Computed values

hydrogen-covered silicon (001)-2×1 surface with its in-plane lattice parameter changed by −3.0%, reaction SiH4(g) + H* → SiH3* + H2(g) (exchange with a surface group; the molecule's Si atom gives one of its own H atoms to the leaving group, and takes the surface's) at a surface Si atom, 2.22 nm² surface cell by HSE06-D3(BJ)//r2SCAN+rVV10 (remark: not checked against measurements) → adsorption energy before reaction, E(adsorbed) − E(separated) -0.21 eV, reaction energy ΔE, separated reactants → separated products -0.27 eV, reaction energy ΔE, separated reactants → adsorbed products (before desorption) -0.34 eV, desorption energy of the gaseous product 0.06 eV
α-cristobalite SiO2 cut along the (101) plane and hydroxylated to 4.9 Q³ Si–OH groups per nm², etch step (*O)3Ge(OH) + HF(g) → (*O)3GeF + H2O(g) (HF replacing OH; Ge in place of the reacting Si atom), 1.63 nm² surface cell by RPBE//r2SCAN+rVV10 (remark: not checked against measurements) → E_ads = E(surface + reactant) − E(surface) − E(reactant) -0.38 eV, overall reaction energy (isolated reactants to isolated products) -0.24 eV, energy of the adsorbed products relative to the separated reactants -0.59 eV, desorption energy of the gas-phase product 0.35 eV